* 4H-carborundum, complex of a substitutional Cl impurity at the C site and a substitutional Ti impurity at the Si site, 4H polytype, charge +2, spin 1/2, on the quasi-cubic site of C and the quasi-cubic site of Si, about Cs symmetry, nucleus: Si with 4 C at 1.85 to 1.94 Å, 2.67 Å from the atom with the most spin, mean of 2 alike: DD-PBE0 on HSE06 geometries (remark: the isotropic part lacks core polarization) isotropic hyperfine interaction with the ²⁹Si nucleus -21.3 MHz, ²⁹Si anisotropic HFCC A_aniso (A∥ = A_iso + 2A_aniso) -0.89 MHz